Simulation summary

## Au2IrSc [P4/mmm], La incorporated on the Sc sublattice (La(Sc)), 1 in 8
r2SCAN results
unit-cell edge length a: 4.001 Å
c: 4.250 Å
average bond length at the dopant site (12 nearest neighbors): 2.979 Å
ΔV_atom/V_atom: 2.451 %

## ScAu2Zn [Fm-3m], Y substituting for Sc, 1 in 8
r2SCAN results
substitution energy E_sub: 0.0 eV

## CaAuP [P63/mmc], Sn substituting for P, 1 in 8
r2SCAN results
unit-cell edge length a: 4.289 Å
c: 8.090 Å
average bond length at the dopant site (3 nearest neighbors): 2.623 Å
ΔV_atom/V_atom: 3.026 %

## CoFe5Mn2 [I4mm]
PET-OMat-S (machine-learned potential) results
formation enthalpy: 0.0 eV atom⁻¹